DFT results

According to r2SCAN meta-GGA, β-V2O5 (P21/m) has a static dielectric constant of 29. Experiment gives V2O5 (Pmmn) a static permittivity of 13.84.
According to r²SCAN+rVV10 with independent particles and HSE06's gap, where absorption reaches 1 per μm, CsZnPSe4 (I222) (remark: by direct transitions alone, 0.34 eV above the indirect gap) has an optical absorption edge taken at α = 1 μm⁻¹ of 3.11 eV.
At the r²SCAN+rVV10 level, orthorhombic Rb₃BiO₄ (Pmn2₁) shows a volume of 23 Å3/atom.
At the r²SCAN+rVV10 level, monoclinic Hg₂Zn₃(CN)₄Cl₂ (Cm) (remark: without LO-TO splitting) shows a top zone-centre optical mode of 2282 cm^-1.
According to a learned potential, which relaxed it where DFT didn't, Zr2Mo (P-3m1) has a MLIP-relaxed volume of 19.67 Å3/atom, a formation energy of the structure optimised solely with a machine-learnt potential of 0.065 eV atom⁻¹ and a ML-potential energy above competing phases at the potential's own optimised structure of 125 meV per atom.
According to r2SCAN meta-GGA, orthorhombic Ge₃SeS₂ (Pnma) has an optical dielectric constant of 9.90, a min ω_opt(Γ) of 31 cm^-1 and a frequency of the highest optical mode at the Γ point (LO–TO splitting included) of 324 cm^-1.
At the r2SCAN meta-GGA level, trigonal SrTiTeO₆ (P312) shows a highest zone-centre vibrational wavenumber excluding the longitudinal-optical (LO) shift of 696 cm^-1, a Raman shift of the strongest line from 120 to 400 cm⁻¹ of 316 cm^-1, an absolute Raman efficiency of the dominant line in the 120–400 cm⁻¹ window of 47.0 10⁻⁹ per cm and steradian, a Raman efficiency summed over all non-longitudinal modes between 120 and 400 cm⁻¹ of 137.9 10⁻⁹ per cm and steradian and a fraction of the full spectrum's integrated Raman intensity due to the strongest line from 120 to 400 cm⁻¹ of 6 %.
At the HSE06 hybrid DFT level, orthorhombic NaCdP (Pnma) shows a calculated E_g (direct) of 0.87 eV.
According to HSE06 with spin-orbit coupling, half-Heusler ScNiBi (F-43m) has an E_inv (HSE06, negative for inverted bands) of 0.96 eV, a HSE06+SOC band gap of 0.18 eV and a topological bandgap E_g,topo (HSE06) of 0.00 eV.
According to r2SCAN meta-GGA, tetragonal La₃Ni₂B₂N₃ (I4/mmm) has a mean Ni 2p3/2 core-level shift due to screening of -0.16 eV.
According to r²SCAN+rVV10, HgVO3 (P-1) has a crystallographic density D_x of 7.09 g/cc, a ΔE vs. competing phases of -22 meV per atom and a cohesive energy (E_coh) of 4.76 eV atom⁻¹.
According to r2SCAN meta-GGA, orthorhombic Ca₃In₂P₄ (Pnnm) has a crystallographic density D_x of 3.64 g/cc, a ΔE vs. competing phases of -11 meV per atom and a cohesive energy (E_coh) of 3.75 eV atom⁻¹.
According to r²SCAN+rVV10, tetragonal LiInTe₂ (I4₁/amd) has a volume of 27 Å3/atom.
According to HSE06 hybrid DFT, orthorhombic Ba₂Si (Pnma) has a calculated E_g (direct) of 0.32 eV, a crystallographic density D_x of 4.34 g/cc and a ΔE vs. competing phases of -33 meV per atom.
According to r²SCAN+rVV10, monoclinic TcO₃F (P2₁/c) has a crystallographic density D_x of 3.56 g/cc, a ΔE vs. competing phases of 21 meV per atom and a cohesive energy (E_coh) of 4.81 eV atom⁻¹.
According to r²SCAN+rVV10, monoclinic TiWO₂(PO₄)₂ (Pc) has a net magnetic moment μ of 0.0 μ_B/atom.